Ti6Ge2Sb (#189) was studied in r2SCAN, where its ρλ figure of merit along the worst transport axis equals 60.1 ×10⁻¹⁶ Ω m². Within r2SCAN, LiLa4Cd3 (#139) is found to have a ρλ figure of merit along the worst transport axis of 19.8 ×10⁻¹⁶ Ω m² and a spin polarization of the current of -22 %. Within r2SCAN, AuSn4 (#88) is found to have a ρλ figure of merit along the worst transport axis of 12.8 ×10⁻¹⁶ Ω m². ZrRh2Cu (#123) was studied in r2SCAN, where its ρλ figure of merit along the worst transport axis equals 17.7 ×10⁻¹⁶ Ω m². Mg2Zn2Al (#127) was studied in r2SCAN, where its ρλ figure of merit along the worst transport axis equals 10.9 ×10⁻¹⁶ Ω m². Within r2SCAN, Y2CuZn (#123) is found to have a ρλ figure of merit along the worst transport axis of 16.1 ×10⁻¹⁶ Ω m². Within r2SCAN, Ag4Al5 (#12) is found to have a ρλ figure of merit along the worst transport axis of 12.5 ×10⁻¹⁶ Ω m². Within r2SCAN, CrCoRh2 (#139) is found to have a ρλ figure of merit along the worst transport axis of 7.59 ×10⁻¹⁶ Ω m² and a spin polarization of the current of -21 %. Within r2SCAN, CaCoRhAs2 (#119) is found to have a ρλ figure of merit along the worst transport axis of 31.1 ×10⁻¹⁶ Ω m². CaCoGa2 (Cmcm) was studied in r2SCAN, where its ρλ figure of merit along the worst transport axis equals 37.6 ×10⁻¹⁶ Ω m². NbPd14Ag (#123) was studied in r2SCAN, where its ρλ figure of merit along the worst transport axis equals 14.6 ×10⁻¹⁶ Ω m². Within r2SCAN, Mg2Ir5B2As (#127) is found to have a ρλ figure of merit along the worst transport axis of 31.8 ×10⁻¹⁶ Ω m². Within r2SCAN, Zr3Pt3Zn2Al (#38) is found to have a ρλ figure of merit along the worst transport axis of 38.4 ×10⁻¹⁶ Ω m². Within r2SCAN, La5Rh2Pt2 (#64) is found to have a ρλ figure of merit along the worst transport axis of 54.7 ×10⁻¹⁶ Ω m². Within r2SCAN, RhPdGe2 (#31) is found to have a ρλ figure of merit along the worst transport axis of 26.6 ×10⁻¹⁶ Ω m². Within r2SCAN, PtCu2 (#12) is found to have a ρλ figure of merit along the worst transport axis of 12.0 ×10⁻¹⁶ Ω m².